Calculated properties

Calculations on S replacing O in corundum (Al₂O₃) (neutral, 1e20 defects/cm³) with PBEsol (partly with r2SCAN force constants) + T-matrix and Boltzmann transport (remark: the same calculation in r2SCAN missed its lab check) yield a mean phonon-defect scattering rate from the force-constant change alone (2 THz) of 0.30 ns⁻¹, a mean phonon-defect scattering rate from the force-constant change alone (3 THz) of 1.7 ns⁻¹, a mean phonon-defect scattering rate from the force-constant change alone (4 THz) of 6.2 ns⁻¹, a mean phonon-defect scattering rate from the force-constant change alone (6 THz) of 93 ns⁻¹, a mean phonon-defect scattering rate from the force-constant change alone (8 THz) of 130 ns⁻¹ and a mean phonon-defect scattering rate from the force-constant change alone (12 THz) of 160 ns⁻¹.

Calculations on an O atom (bonded to 1 In, 1 Ga and 1 Zn at 1.79 to 2.15 Å) in amorphous InGaZnO_x (In/Ga/Zn molar ratio 2/1/1) (defect-free, quenched sample 5) with r2SCAN (remark: such values missed their lab check; a learned potential made the glass) yield a quadrupole coupling C_Q of ¹⁷O of 4.40 MHz and a field-gradient asymmetry η of 0.46.

With ωB97M-V//ωB97X-D3(BJ), we obtain for the gas-phase dissociative ionization e⁻ + n-C3F7I → CF2ICF2 + CF3⁺ + 2 e⁻ (parent molecule: heptafluoro-1-iodopropane) a thermochemical threshold energy at 0 K of 12.83 eV.

With PBEsol on r2SCAN+rVV10 geometries, we obtain for La/Al co-doped SrTiO₃ perovskite (1 La replacing Sr and 1 Al replacing Ti per 4 f.u.) (lowest arrangement found, (001) film clamped to the lattice of SrVO3, space group P2, pseudocubic axes a ≤ b) (remark: not checked against measurements; for one orientation of the dopants) a mean Born effective charge of O along a of -2.91 e, a mean Born effective charge of O along b of -2.99 e and a mean Born effective charge of O along c of -2.93 e.

Calculations on wurtzite Al₀.₆₇Sc₀.₃₃N in which Ca replaces 2.08% of the cations and O replaces 2.08% of the anions (stress-free, one quasi-random Al31Sc16CaN47O cell, uniform polarization reversal through the layered hexagonal structure) with LDA (remark: not checked against measurements) yield a switching barrier of 51.0 meV per formula unit, an energy of the reversed state relative to the start, with the dopants left in place of 6.7 meV per formula unit and a spontaneous polarization (half the charge switched along c) of 104.7 μC/cm².

Calculations on an uncharged 180° domain wall in an SnS-type monolayer of SnTe (at +4% strain along the armchair axis with the other axis held, started on a row with an upper metal, two walls per 10 cells) with PBEsol (remark: not checked against measurements; the walls overlap; the wall may be at a saddle, and functionals differ widely) yield a wall energy (negative if stripes are preferred) of 9.51 meV/Å and a peak polar displacement between the walls as a share of the uniform layer's of 0.23.

Calculations on Mo replacing Ge in α-GeSe (space group No. 62) with r2SCAN+rVV10 (remark: this charge state isn't settled) yield a distance from the Mo atom to its nearest neighbour, Ge (charge -2) of 2.47 Å and a displacement of the Mo atom from the lattice site (charge -2) of 0.89 Å.

With ωB97M-V//ωB97X-D3(BJ), we obtain for gaseous SiH(OMe)3 (name: trimethoxysilane) a change in the cation's energy on relaxing from the neutral's geometry of -0.73 eV.

With LDA, we obtain for germanium-doped monoclinic ZrO₂, S.G. P21/c, 6.25% cation-site doping, 1.56% of O sites vacant and uncompensated (stress-free, one quasi-random Zr30Ge2O63 cell) (remark: not checked against measurements) a shortest edge of the pseudocubic cell of 5.076 Å, a middle edge of the pseudocubic cell of 5.163 Å and a longest edge of the pseudocubic cell of 5.254 Å.

Calculations on a C atom (in C4H13HfN2; bonded to 3 H and N; one of 4 alike) of the adsorbed product of the step O-Hf(NMe2)3* → O-HfH(NMe2)2* + MeN=CH2 (earlier: Hf(NMe2)4 binds at O-H and loses NMe2 as HNMe2) on surface-hydroxylated m-HfO₂(-111) (2.3 OH_t and 2.3 OH_br per nm²) (coverage 0.76 per nm²) with r2SCAN ΔSCF on r2SCAN+rVV10 geometries (remark: not checked against measurements; the product may have lower forms) yield a core-level C 1s binding-energy shift (relative to C bonded to 3 H and N in gaseous Hf(NMe2)4) of -0.34 eV, an initial-state part of the C 1s shift (relative to C bonded to 3 H and N in gaseous Hf(NMe2)4) of 0.38 eV and a final-state (screening) part of the C 1s shift (relative to C bonded to 3 H and N in gaseous Hf(NMe2)4) of -0.72 eV.

With r2SCAN on r2SCAN+rVV10 geometries, we obtain for an unsupported (001) nanosheet of 2 cation layers taken from the Pbcn polymorph of TiO₂ (isostructural with α-PbO₂) (indexed on a 4.5 × 5.5 × 4.9 Å cell, bare) (remark: not checked against measurements; these methods wrongly put other TiO2 phases below rutile) an energy of the crystal that it was cut from relative to the bulk rutile (P42/mnm) phase of -19.5 meV per cation.

With r2SCAN-D4//ωB97X-D3(BJ), we obtain for the gas-phase dissociative electron attachment e⁻ + IrMe(CO)4 → Ir(CO)4 + CH3⁻ (remark: not checked against measurements) a thermochemical threshold energy at 0 K of 2.21 eV.

Calculations on the gas-phase reaction GaCl(NH2)2 → GaCl(NH2) + NH2 with a collision-limit estimate on r2SCAN-D4//PBE0-D3(BJ) (remark: not checked against measurements) yield a log10 of an upper bound on the high-pressure rate constant in s⁻¹ (200 °C) of -19.7, a log10 of an upper bound on the high-pressure rate constant in s⁻¹ (300 °C) of -13.1 and a log10 of an upper bound on the high-pressure rate constant in s⁻¹ (400 °C) of -8.5.

Calculations on an O atom (bonded to 2 Ga and 1 Zn; to 1 Ga and 2 Zn without the defect; 2.53 Å from the defect) at interstitial H (charge -1; as H on metal; nearest metals Zn at 1.6 Å, In at 2.2 Å, Ga at 2.2 Å, Ga at 3.3 Å and Zn at 3.6 Å) in amorphous InGaZnO_x (In/Ga/Zn molar ratio 1/2/1) with r2SCAN (remark: not checked against measurements; a learned potential made the glass; usually not the lowest form at this charge; includes a lasting rearrangement of the glass; without the cell's charged background, about 0.2 eV higher per unit of positive charge; with the core hole its sign may differ) yield an initial-state O 1s binding-energy shift (relative to its element's mean in the defect-free film) of 0.03 eV and an initial-state O 1s binding-energy shift (relative to the same atom without the defect) of 0.26 eV.

With LAK on r2SCAN geometries, we obtain for an O atom (bonded to 2 In and 1 Ga; to 3 In and 1 Ga without the defect; 3.63 Å from the defect) at an O vacancy holding two H (charge 0; as two H on metals; the missing O was bonded to 3 In and 1 Ga; nearest metals In at 2.2 Å, In at 2.2 Å, In at 2.2 Å, Ga at 2.3 Å and In at 3.1 Å) in amorphous InGaZnO_x (In/Ga/Zn molar ratio 4/1/1) (remark: such values missed their lab check; a learned potential made the glass) a quadrupole coupling C_Q of ¹⁷O of 2.63 MHz.

With r2SCAN+rVV10, we obtain for the reaction Si2Cl6(g) → Si2Cl5* + Cl* (dissociative adsorption) at the two atoms of one dimer (bare Si and bare Si) on otherwise H-passivated Si(001)-(2 × 1) surface (2.36 nm² cell) (remark: this method missed its lab check on barriers) an activation barrier (from the adsorbed state) of 0.21 eV, a transition-state energy (relative to the separated reactants) of -0.29 eV, a reverse barrier of 2.47 eV and an overall barrier (largest rise from any state to a later one) of 0.21 eV.

Calculations on an isolated pair of neutral Y and Mo atoms (lowest electronic state found, relative to the separate atoms) with scalar-relativistic ωB97M-V (remark: not checked against measurements) yield an interaction energy (0.7 Å apart) of 805.5 eV, an interaction energy (0.8 Å apart) of 499.6 eV, an interaction energy (0.9 Å apart) of 310.0 eV, an interaction energy (1 Å apart) of 192.6 eV, an interaction energy (1.1 Å apart) of 119.9 eV and an interaction energy (1.2 Å apart) of 74.93 eV.

With B2GP-PLYP-D3(BJ)//ωB97X-D3(BJ), we obtain for gaseous TaCl4(OCH2CF3) (name: tetrachloro(2,2,2-trifluoroethoxo)tantalum) (remark: not checked against measurements) a vertical ionization energy of 10.98 eV, an adiabatic ionization energy (the cation is rearranged) of 9.92 eV, a vertical electron affinity of 1.49 eV, an adiabatic electron affinity of 2.26 eV and an anion vertical detachment energy of 2.60 eV.

With transition-state theory on r2SCAN-D4//PBE0-D3(BJ), we obtain for the gas-phase reaction GaMe2(vinyl) → GaHMe2 + C2H2 (remark: not checked against measurements) a log10 of the high-pressure rate constant in s⁻¹ (200 °C) of -9.8, a log10 of the high-pressure rate constant in s⁻¹ (300 °C) of -5.7 and a log10 of the high-pressure rate constant in s⁻¹ (400 °C) of -2.9.

Calculations on the gas-phase dissociative ionization e⁻ + Al(vinyl) → Al + C2H3⁺ + 2 e⁻ with ωB97M-V//ωB97X-D3(BJ) (remark: not checked against measurements) yield a thermochemical threshold energy at 0 K of 11.94 eV.

With ωB97M-V//ωB97X-D3(BJ), we obtain for the gas-phase electron-impact dissociative ionization HfOF + e⁻ → O⁺ + HfF + 2e⁻ (remark: not checked against measurements) a thermochemical threshold energy at 0 K of 20.83 eV.

Calculations on Mo6/Ir(111) (lowest form found, unreacted with the surface) with PBEsol (remark: the same calculation in r2SCAN+rVV10 missed its lab check) yield a binding energy per atom against isolated adatoms (positive if bound) of 0.42 eV, an energy to detach one atom as an isolated adatom of 0.37 eV, an energy per atom relative to the bulk metal of 0.86 eV, a binding energy per atom against free atoms (positive if bound) of 6.26 eV and an energy to split into adsorbed clusters of 3 and 3 atoms of 0.22 eV.

Calculations on the reaction Ru(acac)2(CO)2 → Ru(acac)2(CO)* + CO (Ru(acac)2(CO)2 = bis(acetylacetonato)dicarbonylruthenium) at a full inhibitor layer of (dimethylamino)trimethylsilane (bound by SiMe3(NMe2) + H* → SiC3H9* + C2H7N; 2.8 per nm²), less one molecule per cell, on non-crystalline SiO₂ with 4.1 surface OH groups per square nanometer (1.45 nm² cell, gas at 10 Pa) with transition-state theory on rev-vdW-DF2//r2SCAN+rVV10 (remark: not checked against measurements; an unconfirmed saddle; crowded by its periodic images; one patch of a glass that a learned potential made; the slab has a lower form; with estimated vibrations) yield a log10 of the rate constant of the reaction from the adsorbed state in s⁻¹ (250 °C) of -9.2.

With transition-state theory on r2SCAN+rVV10, we obtain for the reaction Ru(tmm)(CO)3 → C7H5O3Ru* + H* (by C-H scission; Ru(tmm)(CO)3 = tricarbonyl(trimethylenemethane)ruthenium) at a full inhibitor layer of thiophene (bound by thiophene → C4H4S*; 2.5 per nm²), less one molecule per cell, on clean Ru(0001) (1.57 nm² cell, gas at 10 Pa) (remark: not checked against measurements; from a constrained structure, not a true saddle; the rate leaves out the wait in a deeper state, so may be far too fast; the top may be a constrained point on the way into the layer; with estimated vibrations) a log10 of the net rate per site in s⁻¹, ignoring competing reactions (150 °C) of 4.2, a log10 of the net rate per site in s⁻¹, ignoring competing reactions (250 °C) of 4.1 and a log10 of the net rate per site in s⁻¹, ignoring competing reactions (350 °C) of 3.8.

With PBE0-D3(BJ), we obtain for gaseous CoCp(CO)(PH3) a shortest Co-C distance (centre to ligand) of 1.707 Å, a longest Co-C distance (centre to ligand) of 2.096 Å, a Co-P distance (centre to ligand) of 2.092 Å, an intrinsic atomic orbital charge on the central Co of 0.52 e and a Bader charge on the central Co of 0.43 e.

With r2SCAN on r2SCAN+rVV10 geometries, we obtain for the reaction Si-CH3 + HF → Si-F + CH4 of one molecule with one Si-CH3 bond in hydrogenated amorphous silicon carbonitride (SiCN:H) with 39% H (modelled as Si36N22C28H54) (at one 1.87 Å bond picked as typical, with the attacked Si bonded to 2 N and 2 C, and the leaving C to 3 H and 1 Si at angles of 107°, 111° and 115° to the bond) (remark: barely checked against measurements; the glass is a bond-switching model; probably about 0.2 eV too low, to judge by coupled cluster on molecules) a transition-state energy (relative to the free gas and the empty glass) of 1.65 eV and an activation barrier (from the molecule's lowest state beside the bond) of 1.22 eV.

With transition-state theory on optB88-vdW//r2SCAN+rVV10, we obtain for MoOCl4 adsorbed on a full inhibitor layer of pyridine (bound by pyridine → C5H4N* + ½ H2; 4.5 per nm²) on bare TiN(100) (1.78 nm² cell) (remark: not checked against measurements; each molecule is taken to wait as the bound ion; the adsorbed precursor is ionized, so this holds only at about one per cell; with estimated vibrations) a Arrhenius activation energy of molecular desorption (400 °C) of 2.41 eV, a log10 of the rate constant of molecular desorption in s⁻¹ (250 °C) of -6.6, a log10 of the rate constant of molecular desorption in s⁻¹ (400 °C) of -1.4 and a log10 of the rate constant of molecular desorption in s⁻¹ (550 °C) of 1.8.

Calculations on CH₃ adlayer on the Rh(111) surface (1.01 nm² cell) with rev-vdW-DF2 yield a mean adsorption energy per adsorbate (negative if bound) (1.0 per nm²) of -2.13 eV, a mean adsorption energy per adsorbate (negative if bound) (3.0 per nm²) of -2.09 eV, a mean adsorption energy per adsorbate (negative if bound) (6.0 per nm²) of -2.05 eV, a mean adsorption energy per adsorbate (negative if bound) (7.0 per nm²) of -2.04 eV, a mean adsorption energy per adsorbate (negative if bound) (7.9 per nm²) of -2.02 eV and a mean adsorption energy per adsorbate (negative if bound) (8.9 per nm²) of -1.93 eV.

With r2SCAN, we obtain for an O atom (bonded to 2 Ga and 1 Zn; 2.62 Å from the defect) at interstitial H (charge -1; as a hydroxyl; nearest metals Zn at 2.4 Å, Ga at 2.4 Å, Ga at 2.5 Å, Ga at 2.6 Å and In at 2.7 Å) in InGaZnO₄ in a low-density amorphous state at 5.53 g/cm³ (remark: not checked against measurements; a learned potential made the glass; metals trap two of the electrons, and in HSE06 such forms are almost never as stable as charge +1; includes a lasting rearrangement of the glass; without the cell's charged background, about 0.2 eV higher per unit of positive charge; with the core hole its sign may differ) an initial-state O 1s binding-energy shift (relative to its element's mean in the defect-free film) of -0.30 eV and an initial-state O 1s binding-energy shift (relative to the same atom without the defect) of -0.19 eV.

Calculations on gaseous C2H (name: ethynyl radical) with ωB97M-V//ωB97X-D3(BJ) yield a C 2p share of the orbital emptied by vertical ionization of 94 %, a share of the orbital emptied by vertical ionization that lies outside the free atoms' occupied shells of 6 % and a root-mean-square radius of the orbital emptied by vertical ionization of 1.1 Å.

Calculations on the removal of one surface atom as Ag(g) on initially clean Ag(111) after adsorption of 4.6 I atoms per nm² (0.86 nm² cell) with RPBE//r2SCAN+rVV10 (remark: not checked against measurements; an upper bound) yield a removal energy (at the easiest site found, with any ligands taken from the surface) of 2.16 eV.

With PBEsol at r2SCAN's lattice, we obtain for O on N's site next to Zr on Al's site in wurtzite AlN (space group P63mc) (charge 0, Cs symmetry, atom: the defect's O, with 3 Al and 1 Zr as neighbours) (remark: the ground state's spin is unsure) a single-atom (Einstein) wavenumber (stiffest axis, with all other atoms held) of 587 cm-1.